According to DFT-r2SCAN, Pt₂IrRh₄Ni₂ in C2/m has an electronic density of states at the Fermi level N(EF) of 1.15 per eV per atom.
At the DFT-r2SCAN level, Al₁₂Rh₄Sr₃ in P6₃/mmc shows an imaginary part of the interband dielectric function at 3 eV of 19 and an imaginary part of the interband dielectric function at 5 eV of 8.7.